Simulation summary

Task: estimate the TASK on r2SCAN geometries result for SnO2:Ge (P42/mnm, 4.17% of the Sn sublattice, [Ge] = 1.1×10²¹ cm⁻³) (periodic array of neutral dopants, at the undoped r2SCAN lattice, no spin-orbit coupling) (remark: not checked against measurements).
Answer: band velocity relative to the undoped band's (corrected for the array's band folding, conduction band, at the level that one electron per dopant would reach) 1.01, spectral weight kept by the unfolded band (conduction band, at the level that one electron per dopant would reach) 99 %, share of the band on Ge (conduction band, at the level that one electron per dopant would reach) 2.6 % and share of the band on the replaced atom before doping (conduction band, at the level that one electron per dopant would reach) 2.3 %

Task: estimate the HSE06 on r2SCAN geometries result for Si:Ge (Fd-3m, 3.12 at.% substitutional, N_Ge = 1.5×10²¹ cm⁻³) (periodic array of neutral dopants, at the undoped r2SCAN lattice, no spin-orbit coupling) (remark: not checked against measurements).
Answer: band velocity relative to the undoped band's (corrected for the array's band folding, conduction band, at the level that one electron per dopant would reach) 1, spectral weight kept by the unfolded band (conduction band, at the level that one electron per dopant would reach) 99 %, share of the band on Ge (conduction band, at the level that one electron per dopant would reach) 3.9 % and share of the band on the replaced atom before doping (conduction band, at the level that one electron per dopant would reach) 3.1 %

Task: estimate the TASK on r2SCAN geometries result for bulk Si (Fd-3m) containing C_Si defects at a site fraction of 1.56% (7.7×10²⁰ cm⁻³) (periodic array of neutral dopants, at the undoped r2SCAN lattice, no spin-orbit coupling) (remark: not checked against measurements).
Answer: band velocity relative to the undoped band's (corrected for the array's band folding, conduction band, at the level that one electron per dopant would reach) 0.94, spectral weight kept by the unfolded band (conduction band, at the level that one electron per dopant would reach) 85 %, share of the band on C (conduction band, at the level that one electron per dopant would reach) 3.2 % and share of the band on the replaced atom before doping (conduction band, at the level that one electron per dopant would reach) 1.6 %

Task: estimate the HSE06 on r2SCAN+rVV10 geometries result for 2H-MoS2 (P63/mmc) with As on 2.08% of the S sites (7.7×10²⁰ cm⁻³) (bulk layered crystal, periodic array of neutral dopants, at the undoped r2SCAN+rVV10 lattice, no spin-orbit coupling) (remark: not checked against measurements).
Answer: band velocity relative to the undoped band's (corrected for the array's band folding, at the Fermi surface) 1, spectral weight kept by the unfolded band (at the Fermi surface) 89 %, share of the band on As (at the Fermi surface) 3.9 % and share of the band on the replaced atom before doping (at the Fermi surface) 0.7 %

Task: estimate the TASK on r2SCAN geometries result for GaAs (F-43m) with C on 3.12% of the As sites (6.9×10²⁰ cm⁻³) (periodic array of neutral dopants, at the undoped r2SCAN lattice, no spin-orbit coupling) (remark: not checked against measurements).
Answer: band velocity relative to the undoped band's (corrected for the array's band folding, at the Fermi surface) 0.98, spectral weight kept by the unfolded band (at the Fermi surface) 96 %, share of the band on C (at the Fermi surface) 1.4 % and share of the band on the replaced atom before doping (at the Fermi surface) 2.3 %

Task: estimate the TASK on r2SCAN geometries result for Si3Ge (P-4m2) with C on 12.5% of the Ge sites (1.5×10²¹ cm⁻³) (ordered alloy, periodic array of neutral dopants, at the undoped r2SCAN lattice, no spin-orbit coupling) (remark: not checked against measurements).
Answer: band velocity relative to the undoped band's (corrected for the array's band folding, conduction band, at the level that one electron per dopant would reach) 0.95, spectral weight kept by the unfolded band (conduction band, at the level that one electron per dopant would reach) 88 %, share of the band on C (conduction band, at the level that one electron per dopant would reach) 4.4 % and share of the band on the replaced atom before doping (conduction band, at the level that one electron per dopant would reach) 4.5 %

Task: estimate the DFT (r2SCAN) result for SnO2 (P42/mnm) with W on 3.12% of the Sn sites (8.6×10²⁰ cm⁻³) (periodic array of neutral dopants, at the undoped r2SCAN lattice, no spin-orbit coupling) (remark: not checked against measurements).
Answer: band velocity relative to the undoped band's (corrected for the array's band folding, at the Fermi surface) 0.96, spectral weight kept by the unfolded band (at the Fermi surface) 96 %, share of the band on W (at the Fermi surface) 0.9 % and share of the band on the replaced atom before doping (at the Fermi surface) 1.7 %

Q: What does DFT (r2SCAN) give for SiGe (F-43m) with In on 3.12% of the Si sites (7.3×10²⁰ cm⁻³) (ordered alloy, periodic array of neutral dopants, at the undoped r2SCAN lattice, no spin-orbit coupling) (remark: not checked against measurements)?
A: The band velocity relative to the undoped band's (corrected for the array's band folding, at the Fermi surface) is 0.97, the spectral weight kept by the unfolded band (at the Fermi surface) is 78 %, the share of the band on In (at the Fermi surface) is 7.0 % and the share of the band on the replaced atom before doping (at the Fermi surface) is 1.3 %.

Q: What does LAK on r2SCAN geometries give for SiGe (F-43m) with B on 3.7% of the Si sites (8.7×10²⁰ cm⁻³) (ordered alloy, periodic array of neutral dopants, at the undoped r2SCAN lattice, no spin-orbit coupling) (remark: not checked against measurements)?
A: The band velocity relative to the undoped band's (corrected for the array's band folding, at the Fermi surface) is 1, the spectral weight kept by the unfolded band (at the Fermi surface) is 99 %, the share of the band on B (at the Fermi surface) is 2.1 % and the share of the band on the replaced atom before doping (at the Fermi surface) is 1.5 %.

Task: estimate the HSE06 on r2SCAN geometries result for β-Ga2O3 (space group C2/m) doped with 1.6×10²¹ cm⁻³ Sn (4.17% substitution on the Ga sublattice) (periodic array of neutral dopants, site beside 6 O, at the undoped r2SCAN lattice, site symmetry m, no spin-orbit coupling) (remark: not checked against measurements).
Answer: band velocity relative to the undoped band's (corrected for the array's band folding, at the Fermi surface) 1.03, spectral weight kept by the unfolded band (at the Fermi surface) 94 %, share of the band on Sn (at the Fermi surface) 7.7 % and share of the band on the replaced atom before doping (at the Fermi surface) 2.1 %

Q: What does DFT (r2SCAN) give for ZnO (P63mc) with Mg on 6.25% of the Zn sites (2.6×10²¹ cm⁻³) (periodic array of neutral dopants, at the undoped r2SCAN lattice, no spin-orbit coupling) (remark: not checked against measurements)?
A: The band velocity relative to the undoped band's (corrected for the array's band folding, conduction band, at the level that one electron per dopant would reach) is 1, the spectral weight kept by the unfolded band (conduction band, at the level that one electron per dopant would reach) is 99 %, the share of the band on Mg (conduction band, at the level that one electron per dopant would reach) is 0.7 % and the share of the band on the replaced atom before doping (conduction band, at the level that one electron per dopant would reach) is 2.6 %.

Q: What does HSE06 on r2SCAN geometries give for Bi-substituted Si3Ge (P-4m2, 2.08% of Si atoms replaced, dopant density 7.5×10²⁰ cm⁻³) (ordered alloy, periodic array of neutral dopants, site beside 2 Si and 2 Ge, at the undoped r2SCAN lattice, site symmetry mm2, no spin-orbit coupling) (remark: not checked against measurements; another form is close in energy, and other methods may prefer it)?
A: The band velocity relative to the undoped band's (corrected for the array's band folding, at the Fermi surface) is 1, the spectral weight kept by the unfolded band (at the Fermi surface) is 88 %, the share of the band on Bi (at the Fermi surface) is 7.0 % and the share of the band on the replaced atom before doping (at the Fermi surface) is 1.5 %.